Simulation summary

Calculations on WSiGe (P3212) (+0.75% uniaxial strain along [0001]) with MACE-MPA-0 (machine-learned potential) yield a frequency of the lowest Γ-point optical mode (negative values denote imaginary frequencies) of 103.7 cm^-1.
Calculations on Cd4HgSe2Te3 (Imm2, orthorhombic) (+0.5% (100) biaxial strain) with DFT-r2SCAN yield a cell volume per atom of 33 A^3/atom.